clean W(110) surface, tris(methylcyclopentadienyl)yttrium adsorbed on a full inhibitor layer of aniline (bound by aniline → C6H6N* + ½ H2; 2.7 per nm²), lateral cell area: 1.48 nm²
functional: r2SCAN+rVV10
nearest molecule-to-inhibitor H-H distance: 2.01 Å
vertical position of the precursor's Y atom relative to the topmost non-hydrogen atom of the unperturbed layer, positive above: 1.5 Å
Q<sub>Bader</sub>(adsorbate): 0.00 e

clean Cu(111) surface, bis(diethylamino)silane adsorbed on a full inhibitor layer of butanethiol (bound by BuSH → C4H9S* + ½ H2; 6.1 per nm²), less one molecule per cell,, lateral cell area: 1.48 nm²
functional: r2SCAN+rVV10
nearest molecule-to-inhibitor H-H distance: 2.23 Å
vertical position of the precursor's Si atom relative to the topmost non-hydrogen atom of the unperturbed layer, positive above: 1.7 Å
Q<sub>Bader</sub>(adsorbate): 0.01 e

clean Ru(0001) surface, bis(ethylcyclopentadienyl)ruthenium adsorbed on a full inhibitor layer of (3-aminopropyl)triethoxysilane (bound by APTES → SiC9H22NO3* + ½ H2; 1.3 per nm²), lateral cell area: 1.57 nm²
functional: r2SCAN+rVV10
nearest molecule-to-inhibitor H-H distance: 2.11 Å
vertical position of the precursor's Ru atom relative to the topmost non-hydrogen atom of the unperturbed layer, positive above: -0.5 Å
Q<sub>Bader</sub>(adsorbate): -0.02 e

amorphous HfO<sub>2</sub> surface with an OH density of 6.7 nm⁻², tetrakis(dimethylamido)hafnium adsorbed on a full inhibitor layer of octylphosphonic acid (bound by OctPO3H2 + OH* → PC8H17O3* + H* + H2O; 5.0 per nm²), less one molecule per cell,, lateral cell area: 1.19 nm²
functional: r2SCAN+rVV10
remark: one patch of a glass that a learned potential made; the reference layer relaxed to a lower form
nearest molecule-to-inhibitor H-H distance: 2.27 Å
vertical position of the precursor's Hf atom relative to the topmost non-hydrogen atom of the unperturbed layer, positive above: 0.4 Å
Q<sub>Bader</sub>(adsorbate): 0.01 e

TiN(111), with a full layer of O in the places of the next N, and H on one O in three, bis(ethylcyclopentadienyl)ruthenium adsorbed on a full inhibitor layer of 3-hexyne (bound by hexyne + H* → C6H11*; 3.1 per nm²), less one molecule per cell,, 1.62 nm² cell
functional: r2SCAN+rVV10
nearest molecule-to-inhibitor H-H distance: 2.21 Å
vertical position of the precursor's Ru atom relative to the topmost non-hydrogen atom of the unperturbed layer, positive above: 2.9 Å
Q<sub>Bader</sub>(adsorbate): 0.01 e